First-principles data

crystal, space group, case, theory, result
CaMg2I6, P-31m, -, r2SCAN, crystal density 4.27 g/cm³; energy relative to competing phases 55 meV per atom; cohesive energy 2.84 eV/atom
NbCrPt5, Amm2, -, r2SCAN, net magnetic moment μ 0.01 μ_B/atom
NaTa2Se, P4/nmm, no spin, r2SCAN, calculated band gap E_g 0.00 eV
Re5Os4B, P-6m2, -, r2SCAN, crystal density 20.83 g/cm³; energy relative to competing phases 31 meV per atom; cohesive energy 7.65 eV/atom; N(E_F) 0.52 per eV per atom
RbK2LiGe3Si, Pnma, (001) slab, r2SCAN, γ_surf 0.26 J/m^2
YAu3O6, I41/a, -, r2SCAN, net magnetic moment μ 0.00 μ_B/atom
Cr3O8, C2/m, -, r2SCAN+U+rVV10, rigidity modulus 25 GPa; elastic modulus 60 GPa
Y3MoN5, Pbcn, -, r2SCAN, calculated minimum vertical gap between the valence and conduction bands 1.30 eV
magnesium aluminate (MgAl2O4), C2/m, -, DD-r2SCANH, calculated band gap E_g 6.81 eV
triphosphorus pentanitride (P3N5), P21/c, (10-1) slab, r2SCAN, E_vac − E_VBM 6.86 eV
Ni4Pt3, R-3m, -, r2SCAN, smallest principal plasma frequency 4.29 eV; maximum plasma frequency over all directions 7.39 eV; plasma frequency ω_p along a 7.39 eV; b-axis plasma frequency 7.39 eV; Drude plasma frequency for E ∥ c 4.29 eV; rms group velocity of electrons at the Fermi energy 4.99 10⁵ m/s
Fe3SnSi, Cm, -, r2SCAN, E_f -0.13 eV/atom
Li3AlN2, Ia-3, -, r2SCAN, rigidity modulus 110 GPa; elastic modulus 248 GPa
Sn2SbO6, P-1, spin polarization neglected, r2SCAN+rVV10, volume 12.3 A^3/atom
W2MoO7, P1, -, r2SCAN+U+rVV10, volume 11.8 A^3/atom
FePdSb4, P2/m, -, r2SCAN+rVV10, largest local moment 1.29 Bohr magnetons; magnetization 0.00 T; Fermi-level spin polarization magnitude 0.00 %; energy gain of the FM state over the most stable alternative spin configuration -17 meV per magnetic atom